DFT results

Crystal  Space group  Functional  Remark  Enthalpy of formation [eV atom⁻¹]
FrRbSe3S  Cm, No. 8  DFT-HSE06  doubtful: it includes the strain energy of another functional's geometry  -0.6
MgCdZnS3  Imm2  DFT-PBEsol  -  -1.0
Mg2NF  R-3m  RPA@r2SCAN  -  -1.9
KNaLiP  R3m, No. 160  MACE-MPA-0 (machine-learned potential)  -  -0.4
Pt5CdP  P4/mmm, No. 123  vdW-DF3-opt1  -  -0.3
Zn3InAlS6  R3m, No. 160  GAM  doubtful: it includes the strain energy of another functional's geometry  -0.4
CsLi2RhCl6  R-3  MACE-MPA-0 (machine-learned potential)  -  -1.5
Hf3VCN2  I4mm, No. 107  SG4  -  -1.2
Na2YScSe4  P2/m, No. 10  DFT-r2SCAN  -  -1.9
Pt3SO5  R3, No. 146  rVV10  -  -0.6
TaV3CN  Imm2, No. 44  DFT-r2SCAN  -  -0.7
LaAu2Si2  I4/mmm, No. 139  optPBE-vdW  -  -0.6